First-principles data

BaHOBr (space group P3m1, no. 156) was studied in r2SCAN+D4, where its ε_∞ (isotropic average) equals 3.086, its direction-averaged n(0) equals 1.757 and its refractive index difference n_e − n_o equals -0.058. LaLu2In intermetallic (space group P4/mmm, no. 123) was studied in HSE12s (remark: without LO-TO splitting), where its highest Γ-point phonon frequency equals 121 cm^-1. Ba2ZnAsP (space group Ima2) was studied in DFT-PBEsol (remark: doubtful), where its directional harmonic mean hole mass ⟨1/m_h*⟩⁻¹ equals 0.447 m₀. Within PET-OMat-S (machine-learned potential), Ir2Cu2Pd (space group R-3m) is found to have a lowest ω_opt(Γ) (< 0 if imaginary) of 55.35 cm^-1. Within DFT-r2SCAN, ZrTiW4 intermetallic (space group F-43m, no. 216) is found to have a crystal density of 13.56 g/cm^3, a ⟨d_NN⟩ of 2.817 Å, a cell parameter a of 7.538 Å and an average of the 16 shortest interatomic distances from the Ti site of 3.160 Å. Within mTASK, Ga7P2As2Sb3 (space group R3m, no. 160) (remark: doubtful: the gap is so narrow that the bands may be crossed or inverted) is found to have a calculated band gap of 0.13 eV. Within MACE-MPA-0 (machine-learned potential), PdNiAgIn2 (space group P3m1) (at 8 GPa) is found to have an average volume per atom of 17.4 Å³ per atom. Within DFT-r2SCAN, L12-ordered CoPt3 (+2.4% [110]/[001] shear strain) is found to have a lowest ω_opt(Γ) (< 0 if imaginary) of 110.8 cm^-1. CdGa2S3Se (space group P1, no. 1) was studied in DFT (LDA), where its calculated band gap equals 1.93 eV. zirconium mononitride (space group P-62m, no. 189) was studied in DFT-r2SCAN, where its average DOS within approximately ±0.2 eV of the Fermi level equals 0.652 states/eV per atom. Within DFT-HSE06, tetragonal perovskite potassium niobium oxide (-4.5% [001] uniaxial strain, lateral dimensions fixed) is found to have a longest O bond length in the first coordination shell of 1.977 Å. Within SCAN+rVV10, the barium indium oxide Ba3In4O9 (space group R-3, no. 148) (remark: doubtful) is found to have a directional harmonic mean hole mass ⟨1/m_h*⟩⁻¹ of 1.296 m₀. Within LAK, Pb2HfOS3 (space group Immm) is found to have an average volume per atom of 22.9 Å³ per atom. Within HSE12s, Sc6CuAuIn4 intermetallic (space group I4/mmm, no. 139) is found to have a calculated band gap of 0.00 eV. Ga2AlN2As (space group P3m1, no. 156) (constrained to the Ga2AlN2P lattice) was studied in DFT-r2SCAN (remark: without LO-TO splitting), where its highest Γ-point phonon frequency equals 669 cm^-1. Within DFT-PBEsol, Sc4Y3N7 (space group R3m) (remark: without LO-TO splitting) is found to have a highest Γ-point phonon frequency of 604 cm^-1. Within DFT-r2SCAN, Sc2InYN4 (space group Cmmm) is found to have an elastic-constant Debye temperature T_D of 653.0 K. Ca6Ge2O (space group Fm-3m, no. 225) was studied in SevenNet-l3i5 (machine-learned potential), where its formation energy from the elements equals -0.99 eV atom⁻¹. Within SOGGA, the indium gallium aluminum antimonide InGaAlSb3 (space group Cm, no. 8) is found to have an excess enthalpy over a mechanical mixture of Cm Ga2AlSb3 and Cm In2AlSb3 of 4.082 meV atom⁻¹. Li4IrO4 (space group C2/m) was studied in DFT-r2SCAN (remark: not the ground state), where its lowest ω_opt(Γ) (< 0 if imaginary) equals -139.5 cm^-1. Sc2InAl2N5 (space group C2/m) (+2% biaxial strain in the (001) plane) was studied in HISS, where its calculated band gap equals 3.53 eV. Cs2Ga2As2O (space group C2/m) (+4.5% shear strain between [100] and [010]) was studied in DFT-HSE06, where its calculated band gap equals 1.62 eV. BaCaPBr (space group R-3m, no. 166) was studied in DFT-r2SCAN, where its lowest ω_opt(Γ) (< 0 if imaginary) equals 43.38 cm^-1, its average lattice thermal conductivity at room temperature equals 1.089 W/m·K, its phonon thermal conductivity κ_ph in the plane normal to c at room temperature equals 1.275 W/m·K, its lattice thermal conductivity parallel to c (300 K) equals 0.719 W/m·K and its average κ_L at room temperature (isotopically pure) equals 1.094 W/m·K. the lanthanum nickel palladium arsenide LaNiPdAs2 (space group I-4m2, no. 119) was studied in DFT-PBEsol, where its average DOS within approximately ±0.2 eV of the Fermi level equals 0.380 states/eV per atom. FeIr2Rh intermetallic (space group I-4m2, no. 119) (at a pressure of 6 GPa) was studied in DFT-PBEsol, where its total magnetic moment per atom equals 0.63 μB per atom. GeSi7 (space group Pmm2) (+3% uniaxial strain along [001], other dimensions held) was studied in DFT-HSE06, where its calculated min. direct gap equals 1.421 eV. Within DFT-r2SCAN, BaLaZn4 intermetallic (space group P6/mmm, no. 191) is found to have an average volume per atom of 25.4 Å³ per atom. Experimentally, MgSiN2 (Pna21) has a band gap of 5.6 eV (X-ray emission and absorption). orthorhombic magnesium silicon nitride (space group Pna21, no. 33) was studied in DFT-HSE06, where its calculated band gap equals 5.53 eV. the cesium strontium iridium hydride CsSrIrH6 (space group F-43m, no. 216) (constrained to the CsBaIrH6 lattice) was studied in DFT-PBEsol, where its lowest ω_opt(Γ) (< 0 if imaginary) equals 51.29 cm^-1, its ε_∞ (isotropic average) equals 3.595, its direction-averaged n(0) equals 1.896 and its refractive index difference n_e − n_o equals 0.000. In the lab, unstrained MgSe (phase not stated) shows a refractive index of 2.44 (at 589 nm). Within G0W0+BSE, zincblende magnesium selenide (+1.5% biaxial strain parallel to (111)) is found to have a n_BSE(589 nm) of 2.229. Within DFT-HSE06, Na2TeCl2Br4 (space group I4/m, no. 87) (remark: doubtful: it relaxed to a cell whose proportions differ from the given one's by over 8%) is found to have an average volume per atom of 32.5 Å³ per atom. Within WC, iridium diboride (space group Pmmn, no. 59) is found to have an average DOS within approximately ±0.2 eV of the Fermi level of 0.269 states/eV per atom.